Calculated properties

r²SCAN+rVV10 gives a free-standing (100) slab of polar orthorhombic (Pca21) HfO2 with 6 cation layers (bulk P ∥ c, 1×2 cell, adsorbate-free) (remark: not checked against measurements) a mean bond length in cation plane 1 from each surface, averaged over both sides of 2.046 Å, a mean bond length in cation plane 2 from each surface, averaged over both sides of 2.109 Å and a mean bond length in cation plane 3 from each surface, averaged over both sides of 2.122 Å.
r²SCAN+rVV10 gives an unsupported 6-cation-layer ZrO2 (110) slab cleaved from the tetragonal P42/nmc phase (indexed with a = 3.6 Å, b = 3.6 Å, c = 5.2 Å, no adsorbates) (remark: not checked against measurements; it may have no barrier to the lower form; only metastable) a mean bond length in cation plane 1 from each surface, averaged over both sides of 2.086 Å, a mean bond length in cation plane 2 from each surface, averaged over both sides of 2.153 Å and a mean bond length in cation plane 3 from each surface, averaged over both sides of 2.155 Å.
r²SCAN+rVV10 gives an unsupported 6-cation-layer Hf0.5Zr0.5O2 (110) slab cleaved from the tetragonal P42/nmc phase (indexed on a 3.6 × 3.6 × 5.2 Å cell, Hf and Zr in alternate planes, 2×1 cell, bare, held to its symmetry) (remark: not checked against measurements; keeps its phase only while its symmetry is held) a mean bond length in cation plane 1 from each surface, averaged over both sides of 2.078 Å, a mean bond length in cation plane 2 from each surface, averaged over both sides of 2.146 Å and a mean bond length in cation plane 3 from each surface, averaged over both sides of 2.149 Å.